With rev-vdW-DF2, we obtain for HI adsorbed on Ru(0001) precovered with trimethylenemethane at 2.9 per nm² (1.02 nm² cell, tmm: trimethylenemethane) a net Bader charge of the adsorbate of 0.00 e, a change in surface work function after adsorption of 0.16 eV and a highest harmonic vibrational frequency of the adsorbate of 2174 cm⁻¹.
Calculations on substitutional Be on the Mo site (BeMo) in molybdenum monocarbide (MoC) (P-6m2, #187) with RPBE on r2SCAN geometries (remark: not checked against measurements) yield a Be impurity formation energy, referenced to bulk Be and bulk Mo of 3.90 eV.
With rev-vdW-DF2, we obtain for CH3CH2CH2CH2* dissociation into CH3CH2CH2CH* + H* on ScSi(010) (Sc/Si termination, c < a < b setting) (remark: this method missed its lab check) a barrier height from the adsorbed reactant to the transition state of 1.68 eV.
Calculations on an Al–Al defect pair (AlSi–AlSi) in zircon-type hafnium silicate (charge -1, spin 1/2, about Cs symmetry, nucleus: Si with 4 O at 1.62 to 1.63 Å, 3.95 Å from the atom with the most spin) with DD-PBE0 on HSE06 geometries (remark: this charge is never the stable one; the isotropic part lacks core polarization) yield an isotropic hyperfine interaction with the ²⁹Si nucleus of 1.12 MHz and an anisotropic part b of the silicon-29 hyperfine interaction (where A∥ = a + 2b) of -0.21 MHz.
Calculations on Li on Si's site in Mo3Si (Pm-3n) with r2SCAN meta-GGA yield a net Bader charge of lithium of 0.81 e, a Li magnetic moment of 0 μB, a relaxation volume ΔV_rel of -0.3 Å^3 and a nearest Li–Mo separation of 2.73 Å.
With r2SCAN + T-matrix and Boltzmann transport, we obtain for substitutional vanadium on the Ga site in monoclinic gallium oxide (octahedral Ga site, +2 charge state, free-carrier scattering neglected, defect concentration 1×10²⁰ cm⁻³, directionally averaged) (remark: this method missed its lab check on dopants that give free carriers; the defect's scattering is probably a little low; the change in the bonds probably reaches beyond the atoms calculated; probably a little high, from the phonon mesh) a lattice thermal conductivity reduction at 300 K of 19 % and an additional thermal resistivity at 300 K of 13 m K/kW.
Calculations on a vacancy–P defect pair (VSi–PSi) in 4H-silicon carbide (hexagonal and quasi-cubic Si sites, net spin 2 μB at charge +1 and 3 μB at charge 0, metastable configuration at charge +1) with DD-r2SCAN (remark: the same atoms are lower as another defect; may be a broken-symmetry spin state; the spin is unsure; such values missed their lab check) yield a PL FWHM (0 K, electron capture, initial charge +1) of 0.32 eV and an emission bandwidth at 0 K for hole capture by a center of charge 0 of 0.36 eV.
With B3LYP-D4/C-PCM, we obtain for the intermediate in the aqueous cleavage of the Si-N bond of Si(OH)2F-NHSiH3 (a cluster model of silicon nitride) by two HF (3 further explicit waters, etchant at 1 mol/L, its parts already together, associative path; at this point: adduct) a d(Si–N) for the bond to the leaving group of 1.981 Å.
With DFT (PBEsol), we obtain for wurtzite ZnO containing 25 at.% calcium relative to total cations ((0001) film, +1% biaxial strain, one Zn36Ca12O48 SQS, lowest-barrier unconstrained switching path found, 48 f.u.) (remark: not checked against measurements) a polarization reversal barrier of 38.3 meV per formula unit.
Calculations on substitutional Fe on the Y site (FeY) in cubic yttrium oxide (Ia-3, #206) (6-fold O-coordinated Y site, mean distance 2.28 Å, total magnetic moment 5 μB for q = 0 and 4 μB for q = -1) with HISS (remark: this method missed its lab check) yield an E(0/-) - E_VBM of 3.58 eV and an E_CBM - E(0/-) of 2.84 eV.
With RPBE//rev-vdW-DF2, we obtain for the reaction cyclo[CCCHCH2CHCCHCH]* → CCHCH2CHCCHCHC* on Pt(111) (remark: not checked against measurements) a reaction energy E_rxn, non-interacting separate adsorbates of -0.81 eV.
With r2SCAN+rVV10, we obtain for polar orthorhombic (Pca21) ZrO2 with N on 3.12% of the anion sites and F on 3.12% of the anion sites (stress-free, Zr32O60N2F2 cell, uniform polarization reversal through the tetragonal structure) (remark: this method missed its lab check; real films switch at far lower fields) a forward intrinsic coercive field (maximum-slope estimate from the switching path) of 11.3 MV/cm and a backward-switching intrinsic Ec, from the steepest gradient of the energy–polarization path of 10.6 MV/cm.
With r2SCAN molecular dynamics, we obtain for the recoil ejection of Cl from the surface of α-quartz SiO2(0001) with a geminal-silanol density of 9.7 nm⁻², plus 4.2 HCl/nm² (kick along the outward normal to the Cl atom, which has no covalent bonds to the surface and lies 1.03 Å below the highest atom, 1.44 nm² cell at 0 K, one trajectory after a recoil of 2.07 eV) (remark: may be off, as the trajectory didn't conserve energy well) a ΔPE at 155.8 fs of 1.13 eV, a ΔPE at 193.09 fs of 1.15 eV, a ΔPE at 243.39 fs of 1.27 eV, a ΔPE at 294.81 fs of 1.30 eV, a ΔPE at 342.34 fs of 1.34 eV and a ΔPE at 394.16 fs of 1.42 eV.
Calculations on the aqueous cleavage of the Si-B bond of Si(OH)3-BH3⁻ (a cluster model of boron-doped silicon) by F⁻ (3 further explicit waters, etchant at 1 mol/L, a second alternative to the lowest path found, dissociative path) with ωB97M-V/C-PCM//B3LYP-D4 (remark: this method missed its lab check; continuum solvation is poor at so high a charge) yield an activation free energy at 25 °C (largest rise from the reactants or any earlier minimum) of 163.2 kJ mol⁻¹.
With LAK on r2SCAN geometries, we obtain for an O atom (bonded to 2 Ga and 1 Zn; 3.30 Å from the defect) at interstitial H (charge +1; as a hydroxyl; nearest metals Ga at 2.5 Å, Ga at 2.6 Å, Ga at 2.7 Å, Zn at 2.9 Å and Ga at 2.9 Å) in amorphous gallium zinc oxide with an atomic Ga:Zn ratio of 2:1 (remark: such values missed their lab check; a learned potential made the glass; includes a lasting rearrangement of the glass) a ¹⁷O QCC (C_Q) of 4.83 MHz.
Calculations on the reactant complex (RC) of the silylation MoCl4(g) + Si2Cl6(g) → Mo(SiCl3)Cl3(g) + SiCl4(g) (triplet state) with PBE0-D3(BJ)//ωB97X-D3(BJ) (remark: not checked against measurements) yield a ΔH_298 with respect to the isolated reactants of -10.9 kJ mol⁻¹.
With r2SCAN with semicore states, we obtain for a Ga atom (bonded to 6 O at 1.87 to 2.19 Å) in amorphous Ga-Zn oxide (Ga:Zn = 5:1) (defect-free, quenched sample 8) (remark: such values missed their lab check; a learned potential made the glass) a ⁷¹Ga QCC (C_Q) of -18.6 MHz.
With rev-vdW-DF2 with HSE06 band edges, we obtain for an interstitial Pt atom (Pt_i) in cadmium telluride (CdTe) (chemical potentials referenced to the elemental phases) (remark: a lower state may be missing; not checked against measurements) a formation energy for EF in the middle of the band gap of 1.53 eV and a most stable charge state with the Fermi level at midgap of 0.00 e.
With r2SCAN molecular dynamics, we obtain for one impact of a neutral 15 eV Ar atom on bare amorphous Al2O3 (incident along the normal, aimed at a point 0.1 Å from the middle of the widest gap between the top atoms, on a line that passes 0.60 Å from O 1.6 Å below the top and 1.78 Å from Al 1.7 Å below the top, slab at 0 K) (remark: not checked against measurements; one trajectory, not a mean; a learned potential made the glass) an Ar kinetic energy after reflection of 2.54 eV, an E_out/Ein for reflected Ar of 17.0 %, a final polar angle of the scattered Ar atom relative to the surface normal of 9 degrees and an angle through which the reflected Ar projectile is deflected from its original direction of 171 degrees.
With optB88-vdW//rev-vdW-DF2, we obtain for the reaction CH3Cl* → CH3* + Cl* on Al/Cu-terminated θ-CuAl2(101) (remark: not checked against measurements) a reaction energy E_rxn, non-interacting separate adsorbates of -1.87 eV.
Calculations on the fourth transition state in the aqueous cleavage of the Si-O bond of SiF3-OHf(OH)3 (a cluster model of a silicate of Hf) by HF (3 further explicit waters, etchant at 1 mol/L, associative path; at this point: H transfer) with ωB97M-V/SMD//B3LYP-D4 yield a Wiberg bond index of the Si–O bond to the leaving group of 0.46, a partial charge on the central Si from IAO population analysis of 1.98 e and a q_IAO(leaving O) of -0.82 e.
Calculations on Co/Si-terminated CoSi2(110): SiHOC(CH3)(CHC(CH3)(O))* -> acac* + SiH* (acac: acetylacetonate) with harmonic transition-state theory on r2SCAN+rVV10//rev-vdW-DF2 (remark: the same calculation in rev-vdW-DF2 missed its lab check on barriers; the surface itself rearranges; only an estimate, as no saddle converged) yield a log10 k_fwd (s⁻¹) at 200 °C of 7.0, a log10 k_fwd (s⁻¹) at 300 °C of 7.9, a log10 k_fwd (s⁻¹) at 400 °C of 8.6 and a base-10 logarithm of the per-site reverse rate constant in s⁻¹ at 300 °C and unit coverages of 4.7.
With r2SCAN meta-GGA, we obtain for an interstitial S atom (S_i) in purple plague (AuAl2) (Fm-3m, #225) (S on the Au site with the host atom pushed off it, p(H2S) = p(H2) = 1 bar, assuming no compound formation) (remark: not checked against measurements; the lowest interstitial has a host atom off its site, which may take a high barrier to reach; in the undisturbed crystal it would dissolve less, bind to vacancies more strongly and perhaps move faster) a log10 of the sulfur solubility (atoms per host atom) at 100 °C of -26.8, a log10 of the sulfur solubility (atoms per host atom) at 400 °C of -15.7 and a log10 of the sulfur solubility (atoms per host atom) at 800 °C of -10.4.
With PBEsol on HSE06 geometries, we obtain for an O vacancy (charge 0; 0.9 Å into the amorphous Hf0.5Zr0.5O2 from the SiO2/Hf0.5Zr0.5O2 interface nearest the channel's lower face; nearest its centre are Si at 1.4 Å, Zr at 2.2 Å and Zr at 2.2 Å) in a stack of Hf0.5Zr0.5O2/SiO2 on a (001)-oriented silicon substrate (remark: atoms' shifts narrowly missed their lab check; one small model of the interface) an initial-state Si 2p binding energy shift due to the defect, for a single atom 1.4 Å from the defect centre of -0.64 eV, an initial-state ΔBE(Zr 3d) due to the defect (avg. of 2 atoms, 2.2 Å from defect center) of -0.06 eV, an initial-state ΔBE(O 1s) due to the defect (avg. of 2 atoms, 2.4 Å from defect center) of 0.22 eV, an initial-state ΔBE(O 1s) due to the defect (single atom, lower ΔBE of 2 site types 2.5 Å from defect center) of -0.32 eV, an initial-state contribution to the defect-induced O 1s binding-energy shift ΔEB of an individual atom 2.5 Å from the defect center (algebraically higher of 2 distinct shifts at that distance) of -0.23 eV and an initial-state O 1s binding energy shift due to the defect, for a single atom 2.6 Å from the defect centre of 0.04 eV.